Calculated properties

cubic carbon (#227), substitutional nickel atom, charge +1, spin 1/2, about C2v symmetry, nucleus: Ni with 4 C at 1.75 to 1.78 Å, part of the defect and with the most spin
functional: DFT-HSE06
remark: not checked against measurements
nuclear quadrupole coupling constant e²qQ/h of ⁶¹Ni: -62.1 MHz
electric field gradient asymmetry parameter: 0.40

amorphous mixed oxide of indium, gallium and zinc in the atomic proportions 1:4:1, O atom (bonded to 3 Ga; 3.36 Å from the defect) at interstitial H (charge +1; as a hydroxyl; nearest metals Zn at 2.5 Å, Ga at 2.5 Å, Ga at 2.6 Å, Zn at 2.6 Å and Ga at 2.7 Å)
functional: DFT-r2SCAN
remark: not checked against measurements; a learned potential made the glass; without the cell's charged background, about 0.2 eV higher per unit of positive charge; with the core hole its sign may differ
initial-state oxygen 1s core-electron binding energy minus its mean value in the film without defects: 0.52 eV
change in the atom's initial-state O 1s binding energy on introducing the defect: 0.22 eV

zircon-type hafnium silicate, fluorine atom occupying an oxygen lattice site next to an yttrium atom occupying a hafnium lattice site, charge +1, spin 1/2, about Cs symmetry, nucleus: Y with 7 O at 2.16 to 2.45 Å and 1 F at 2.30 Å, part of the defect, 2.45 Å from the atom with the most spin
functional: PBEsol on HSE06 geometries
net spin within the atom's Voronoi cell: -0.003 electrons

aminated monoclinic HfO2(001), with 3.8 bridging NH2 and 3.8 bridging OH per nm², recoil ejection of H from the surface, kick along the outward normal to the H atom, which has 1 H-O bond to the surface and lies 1.39 Å below the highest atom, 1.06 nm² cell at 0 K, one trajectory after a recoil of 6.002 eV
functional: r2SCAN molecular dynamics
highest force resisting the escape of H from the surface: 4.76 eV/Å
outward normal displacement of H at peak force: 0.88 Å
ejection angle from the surface normal as the H clears the surface: 59 °
lateral kinetic energy of the H atom as it clears the surface: 0.46 eV
total kinetic energy of the slab atoms at the moment the H comes clear: 0.26 eV
max. displacement in the slab as the H gets clear: 0.32 Å

amorphous mixed oxide of indium, gallium and zinc in the atomic proportions 1:2:1, no defects
functional: DFT-r2SCAN
remark: such values missed their lab check; a learned potential made the glass
mean size of the quadrupole coupling C_Q of ⁶⁷Zn, highest of 8 quenched samples: 26.5 MHz
1σ scatter of the mean quadrupole coupling constant magnitude C_Q of ⁶⁷Zn over 8 quenched samples: 2.6 MHz
gallium-71 mean absolute C_Q (average of 8 quenched samples): 16.3 MHz
mean size of the quadrupole coupling C_Q of ⁷¹Ga, lowest of 8 quenched samples: 14.3 MHz
mean size of the quadrupole coupling C_Q of ⁷¹Ga, highest of 8 quenched samples: 17.6 MHz
1σ scatter of the mean quadrupole coupling constant magnitude C_Q of ⁷¹Ga over 8 quenched samples: 1.2 MHz

Y$_2$O$_3$ (bixbyite), (111) surface, no adsorbates, top Y atom (originally bonded to 5 O) carrying 2 acnac (the surface has 2 H on its O atoms; acnac = 4-iminopent-2-en-2-olate), in-plane supercell area: 1.94 nm2
functional: r2SCAN+rVV10
remark: a state may be metastable
net Bader charge on the Y atom: 2.20 e
summed ligand Bader charge: -1.69 e
outward relaxation of the Y atom: 0.05 Å
shortest bond length between the Y atom and the surface: 2.17 Å
N$_b$(Y–surface), remaining: 4

perovskite BaZrO$_3$:Cd (1 Cd_Ba per 8 f.u.), σ = 0, SG Pm, a$_{pc}$ ≤ b$_{pc}$ ≤ c$_{pc}$, single-domain, T = 0 K, constant strain
functional: r2SCAN+rVV10 with PBEsol's Born charges and ε∞
remark: not checked against measurements; the cell is polar, so this may be a frozen ferroelectric's response
differential permittivity along a averaged over fields from −1 to +1 MV/cm: 39.4
a-axis polarisation induced by a field of 1 MV/cm: 3.40 μC cm⁻²
W$_{st}$ (1 MV/cm, E ∥ a): 1.69 J/cm³

α-cristobalite-type SiO$_2$(101) with a surface fluorine concentration of 4.9 × 10¹⁸ atoms m⁻², intact adsorbed Hf(NEtMe)4, adsorbate coverage of 0.61 per nm²
functional: r2SCAN on r2SCAN+rVV10 geometries
ΔE$_{vac}$ (adsorbate-covered minus adsorbate-free surface): -1.00 eV

Si$_3$H$_8$(a) → SiH$_3$SiH$_2$SiH$_2$(a) + H(a) on Si-terminated Mo$_3$Si(110) predosed to a coverage of 7.4 Br atoms/nm², periodic surface cell of 1.35 square nanometres
functional: optB88-vdW//rev-vdW-DF2
remark: the same calculation in rev-vdW-DF2 missed its lab check on clean surfaces' barriers; it may split as it lands; the layer rearranges into a higher form than its reference, and a lower one may exist; only an estimate, as no saddle converged
E$_{TS}$ − E$_{IS}$, with the adsorbed reactant as initial state: 1.35 eV

amorphous Ga-Zn oxide (Ga:Zn = 5:1), Ga atom (bonded to 4 O at 1.79 to 1.89 Å) (the higher in coupling of 2 such), defect-free, quenched sample 8
functional: HSE06 on r2SCAN geometries
remark: such values missed their lab check; a learned potential made the glass
⁷¹Ga QCC (C_Q): 14.0 MHz

HfZrO4 (Pc), C on O's site next to Sc on Hf's site, an ordered alloy, in its lowest form at each charge
functional: DD-r2SCAN
remark: the pair may not be bound; not checked against measurements
relaxation volume of the defect with charge -3, electron chemical potential at the VBM: 11.2 Å^3
relaxation volume for q = -3, E$_F$ at the CBM: 4.7 Å^3
formation energy shift per percent of tensile biaxial (001) strain, q = -3, at E$_F$ = E$_V$: -160 meV/%
strain coefficient of the formation energy for uniaxial stress along [100], tension positive, charge state q = -3, E$_F$ = VBM: 28 meV/%

surface reaction HCO* → CO* + H* over η2-CuAl(001) (Al/Cu termination, b < c < a setting)
functional: harmonic transition-state theory on optB88-vdW//rev-vdW-DF2
remark: the same calculation in rev-vdW-DF2 missed its lab check on barriers
log10 of the forward rate constant in s⁻¹ at 200 °C: 5.9
log10 of the forward rate constant in s⁻¹ at 300 °C: 7.4
log10 of the forward rate constant in s⁻¹ at 400 °C: 8.4
log10 of the site-normalized backward rate constant in s⁻¹ at unit coverages, 300 °C: 11.2